Crystal; Space group; Case; Functional; Remark; Result
conversion of the ring species cyclo[CCCH2CHCHCHCHCH]* to cyclo[CCCH2CHCCHCHCH]* with release of H* onto Rh(100); -; -; optB88-vdW//rev-vdW-DF2; not checked against measurements; reaction energy (each species adsorbed separately) 0.11 eV
trinickel silicide (Ni3Si); Pm-3m, cubic; Br at a vacancy trap on the Ni sublattice, 11 Ni and 1 Si neighbouring Br, after migration of one Si from its own sublattice to that of Ni; DFT-r2SCAN; rough, from a coarse k-mesh; relaxation volume 10.7 Å³
fluorinated m-HfO2(001) with 7.6 bridging F/nm²; -; Br atom (bonded to Hf of the surface) of reacted HBr (split into Br (on Hf) and H (on O)), areal coverage of 0.95 per square nanometer; HSE06 ΔSCF on r2SCAN+rVV10 geometries; "not checked against measurements; one of several forms of this termination; the surface is metastable, as it has a lower form; other products may be lower"; core-level Br 3d5/2 binding-energy shift (relative to Br bonded to H in gaseous HBr) -3.42 eV
a single Cl adatom on bare α-quartz SiO2(0001), closed by siloxane bridges; -; -; r2SCAN+rVV10; -; "distance to the nearest O atom (at its lowest site) 2.62 Å; height above the clean surface's outermost atom (at its lowest site) 2.48 Å; Bader charge (at its lowest site) -0.05 e; magnitude of its Hirshfeld spin moment (at its lowest site) 0.90 μB"